| compound | symmetry | system | method | remark | result |
|---|---|---|---|---|---|
| gaseous MnI(CO)2 | - | name: dicarbonyliodomanganese | ωB97M-V//ωB97X-D3(BJ) | - | spin multiplicity of the ground state 5 |
| P63mc 4H-SiC with 2.78% N occupancy of the C sublattice (1.3×10²¹ cm⁻³) | - | neutral dopants periodically arranged on hexagonal sites (4 Si neighbors, symmetry 3m), undoped lattice constants from r2SCAN, SOC omitted | HSE06 on r²SCAN geometries | this method missed its lab check; another form is close in energy, and other methods may prefer it | EF − EV 3.458 eV; conduction-electron optical mass m_opt 0.447 mₑ; bare plasma energy 2.04 eV |
| fcc Cu(111) / L12 Al3Sc(111) junction | - | stack given from the bottom upwards, 16:3 matched surface cells, coherency strain up to 0.5%, azimuthal misorientation 30° between successive crystals' close-packed rows | r²SCAN + Landauer transport | this method missed its lab check on sharp joins of pure metals; an idealized interface | resistance–area product (RA) 1.59 fΩ m²; mean probability of electron backscattering into the lower Cu for incidence from that side 69.8 %; average reflection probability of electrons arriving from the overlying Al3Sc 37.3 %; conductance per area from the Landauer formula 0.3363 ×10¹⁵ S/m² |
| polar orthorhombic (Pca21) ZrO2 with Be on 3.12% of the cation sites and compensating vacancies on 1.56% of the O sites | - | (111) film at -2% biaxial strain, one quasi-random Zr31BeO63 cell, single domain, axis 1 the long one and 3 along the polarization as counted from fluorite | DFT-LDA | not checked against measurements | elastic tensor component C11 406 GPa; elastic tensor component C22 379 GPa; elastic tensor component C33 327 GPa; elastic tensor component C23 127 GPa; elastic tensor component C13 141 GPa; elastic tensor component C12 183 GPa |
| amorphous In-Ga-Zn-O (In:Ga:Zn = 1:1:4) | - | In atom (with a share of the trapped electrons; neighbours O at 2.10, 2.20, 2.30 and 2.40 Å; nearest metal Zn at 2.68 Å; 4.08 Å from the defect) at interstitial H (charge -1; as a hydroxyl; nearest metals Ga at 2.4 Å, Zn at 2.5 Å, Zn at 2.6 Å, Ga at 2.8 Å and Ga at 3.0 Å) | r2SCAN meta-GGA | a learned potential made the glass; it may ionize in a larger cell; metals trap two of the electrons, and in HSE06 such forms are almost never as stable as charge +1 | increase in s-electron count within the atomic sphere relative to the same atom without the defect 0.15 |
| Co | P63/mmc | cleavage through a sheet of interstitial H in the (0001) plane, 19.12 H per nm² or 1 per primitive cell of the plane, neutral cell, cut between atomic planes 1.98 Å apart, with H in the crystal before cleaving | GGA-PBEsol | - | Bader charge on H -0.25 e; closest H-Co contact 1.794 Å; magnetic moment on the H atom 0.02 Bohr magnetons; expansion perpendicular to the sheet 0.16 Å |
| amorphous SiO2 with 4.1 OH per nm² | - | reaction [C4H10O2Si]H* + HfCp(NMe2)3 → [C4H10O2Si]Hf(C5H5)(NMe2)2* + HNMe2 (HfCp(NMe2)3 = (cyclopentadienyl)tris(dimethylamido)hafnium) at a full inhibitor layer of butyltrihydroxysilane (bound by Si(nBu)(OH)3 + H* → SiC4H11O2* + H2O; 2.8 per nm²), 1.45 nm² cell, gas at 10 Pa | transition-state theory on rev-vdW-DF2//r²SCAN+rVV10 | not checked against measurements; from a constrained structure, not a true saddle; one patch of a glass that a learned potential made; the slab has a lower form; the true top may be higher; with estimated vibrations | Arrhenius activation energy at 250 °C, relative to the adsorbed state 0.73 eV; log10 of the forward rate constant from the adsorbed state (s⁻¹) at 250 °C 3.2; log10 of the backward rate constant (s⁻¹) at 250 °C 0.3; log10 of the reactive uptake coefficient at 250 °C -8.5 |
| substitutional Cl on the Si site at the (112)[1-10] symmetric tilt grain boundary of C11b MoSi2 | - | solute coverage 2.44 atoms/nm² | PBEsol + Landauer transport | the same calculation in r2SCAN missed its lab check on pure metals' clean boundaries; may not be converged; sensitive to the cell, as the crystal has few channels | ΔRA relative to the clean boundary 0.5 fΩ m²; resistance–area product (RA) 14.2 fΩ m²; ⟨R⟩, average electron reflection probability 67.2 %; conductance per area from the Landauer formula 0.04739 ×10¹⁵ S/m² |
| amorphous In-Ga-Zn oxide (In:Ga:Zn = 4:2:3) | - | Ga atom (bonded to 5 O; 3.15 Å from the defect) at interstitial H (charge -1; as a hydroxyl; nearest metals Ga at 2.3 Å, Zn at 2.5 Å, Zn at 2.5 Å, Zn at 2.5 Å and Ga at 2.6 Å) | LAK on r²SCAN geometries | such values missed their lab check; a learned potential made the glass; it may ionize in a larger cell; metals trap two of the electrons, and in HSE06 such forms are almost never as stable as charge +1 | ⁷¹Ga quadrupole coupling constant (C_Q) 26.7 MHz |
| Cl2 on an initially clean TiO2(101) surface, anatase polymorph | - | molecularly adsorbed at 0.86 per nm² | rev-vdW-DF2//r²SCAN+rVV10 | not checked against measurements | energy of adsorption, negative when adsorption is favorable -0.36 eV |
| W | Im-3m | constant hydrostatic P = −2 GPa, tension ∥ [100], other σij relaxed, σ and ε referenced to the state under P alone | r2SCAN meta-GGA | - | strain enthalpy at 1% tensile strain 2.2 meV per atom; strain enthalpy at 2.5% tensile strain 13.3 meV per atom; strain enthalpy at 5% tensile strain 49.2 meV per atom; strain enthalpy at 7.5% tensile strain 102.5 meV per atom; strain enthalpy at 10% tensile strain 168.1 meV per atom; strain enthalpy at 12.5% tensile strain 238.6 meV per atom |
| amorphous-phase InGaZnO4 | - | In atom (with a share of the trapped electrons; neighbours O at 2.10, 2.23, 2.25, 2.36 and 2.44 Å; nearest metal In at 2.79 Å; 5.1 Å from the defect) at interstitial H (charge -1; as a hydroxyl; nearest metals Zn at 2.4 Å, Ga at 2.5 Å, Ga at 2.5 Å, In at 2.7 Å and Zn at 3.2 Å) | HSE06 ΔSCF on r²SCAN geometries | not checked against measurements; a learned potential made the glass; metals trap two of the electrons, and in HSE06 such forms are almost never as stable as charge +1; includes a lasting rearrangement of the glass; without the cell's charged background, about 0.2 eV higher per unit of positive charge | In 3d BE shift vs. mean In BE of the defect-free film -0.41 eV |